Calculated properties

| crystal | symmetry | system | experiment | method | remark | result |
|---|---|---|---|---|---|---|
| Ni2TlS2 | I4/mmm | (101) surface, 3.6 Å film | - | GGA-PBEsol | - | surface formation energy 0.46 J m⁻² |
| wurtzite aluminium arsenide (10-10) surface | P63mc | 17.4 Å film | bulk AlAs (F-43m): smallest direct gap = 3.13 eV (Γ point) | HSE03 | - | calculated direct band gap 2.184 eV |
| CdHgTe2 (11-20) surface | P3m1 | 9.4 Å film | - | GGA-PBE | - | mean nearest-neighbour (NN) spacing 2.806 angstrom; slab thickness between the outermost nuclei 7.444 angstrom; shortest nearest-neighbor distance 2.781 angstrom |
| Ti4NbN5 (100) surface | I4/m | 13.5 Å film | - | GGA-PBE | - | surface formation energy 1.68 J m⁻² |
| Hf4CN3 | Pm-3m | - | - | r2SCAN+rVV10 | doubtful: it includes the strain energy of another functional's geometry | excess enthalpy over a mechanical mixture of Fm-3m HfN and Fm-3m HfC -51.92 meV atom⁻¹ |
| monoclinic AlGaO3 | C2/m | - | - | GGA-PBEsol | - | E_f -2.55 eV/atom |
| Ga2AlPAs2 (010) surface | Imm2 | 17.8 Å film | - | GGA-PBEsol | - | mean nearest-neighbour (NN) spacing 2.386 angstrom; slab thickness between the outermost nuclei 16.28 angstrom; shortest nearest-neighbor distance 2.329 angstrom |
| NiSc | P4/mmm | Pt substituting for Ni, under +3% of biaxial strain in the (001) plane, 6.25% Pt | - | rev-vdW-DF2 | - | DOS near EF (about ±0.4 eV) 0.722 states/eV per atom |
| NiAs-type PtSn | P63/mmc | neutral O interstitial, 32-atom cell, Sn-rich | - | MS2 | doubtful: it includes the strain energy of another functional's geometry | E_form -0.25 eV |
| Ti2CrN3 | Immm | - | - | GGA-PBEsol | - | a 2.954 angstrom; unit-cell edge length b 4.172 angstrom; c-axis length 8.756 angstrom |
| PdNiGe2 (100) surface | Pmn21 | 7.0 Å film | - | GGA-PBEsol | - | WF 4.55 eV |
| WTe2 | - | Sb substituting for W in a sheet, 1 in 12 | - | LDA | doubtful | M_tot per cell 0.998 μ_B |
| VNbSe4 | P2/m | sheet, 1 layer | - | PBE+D3(BJ) | - | energy of cleavage 0.60 J m⁻² |
| Sn2ZrTiO6 | P4mm | - | - | GGA-PBE | - | E_f -2.38 eV/atom |
| Be3La2As4 | P-6m2 | - | - | GGA-PBEsol | - | DOS near EF (about ±0.4 eV) 0.214 states/eV per atom; modulus of rigidity (Hill average) 28.24 GPa; VRH Young's modulus 73.66 GPa; C11 110.9 GPa; C12 57.56 GPa; C13 32.45 GPa |
| Sr2TiFeO6 | P4/mmm | Ti-site Pt (Pt_Ti), 1 in 4 | - | LDA | doubtful | M_tot per cell 14.23 μ_B |
| metallic rhodium | - | thin (110)-oriented layer, about 13 Å thick | - | GGA-PBEsol | - | calculated E_gap 0.00 eV |
| W2SeTe3 | P3m1 | Te-site As (As_Te) (site 1 of 3), 16.7% As | - | rVV10 | doubtful | M_tot per cell 0.160 μ_B; maximum atom-resolved spin moment 0.092 μ_B |
| OsRuB4 (110) surface | Pmm2 | 7.3 Å film | - | r²SCAN | - | DOS near EF (about ±0.2 eV) 0.278 states/eV per atom |
| VMnB2 | Amm2 | - | - | GGA-PBEsol | - | a 2.923 angstrom; unit-cell edge length b 2.987 angstrom; c-axis length 7.733 angstrom; density 6.270 g cm⁻³; mean nearest-neighbour (NN) spacing 1.977 angstrom; shortest nearest-neighbor distance 1.773 angstrom |
| AlGaN2 (11-20) surface | P3m1 | 9.5 Å film | - | HSE06@PBE | - | electron affinity 3.22 eV |
| ZrHfO4 | I-4m2 | neutral vacant Zr site (Va_Zr), 30-atom cell | - | GGA-PBEsol | - | M_tot per cell 4 μ_B; maximum atom-resolved spin moment 0.502 μ_B |
| MgAl4 | P-1 | Zn substituting for Mg, 1 in 7 | - | GGA-PBEsol | - | substitutional energy -0.04 eV |
| HfSn2SSe5 | Cm | two-dimensional structure, 1 layer | - | r2SCAN+D3(BJ) | - | energy of cleavage 0.29 J m⁻² |